[transition-state theory on PBEsol with r2SCAN+rVV10's prefactor] a single Ru adatom at an A step (with a square microfacet) of Au(111) (remark: the same calculation in r2SCAN+rVV10 missed its lab check on barriers; the adatom is metastable, as it's lower once it enters or rearranges the surface; only a scale, as the barrier is under 3 kT): k_terrace per path for hopping (T = 400 °C) = 1.6e+11 s⁻¹
[transition-state theory on RPBE with r2SCAN+rVV10's prefactor] a single Pd adatom at an A step (with a square microfacet) of Al(111) (remark: the same calculation in r2SCAN+rVV10 missed its lab check on barriers; the adatom is metastable, as it's lower once it enters or rearranges the surface): k_terrace per path for hopping (T = 25 °C) = 1.1e+11 s⁻¹
[transition-state theory on RPBE with r2SCAN+rVV10's prefactor] adsorbed Al monomer at a type-B step (triangular microfacet) on Os(0001) (remark: the same calculation in r2SCAN+rVV10 missed its lab check on barriers): k_terrace per path for hopping (T = 25 °C) = 4.5e+08 s⁻¹, k_terrace per path for hopping (T = 100 °C) = 2.8e+09 s⁻¹, k_terrace per path for hopping (T = 250 °C) = 2.3e+10 s⁻¹, k_terrace per path for hopping (T = 400 °C) = 7.4e+10 s⁻¹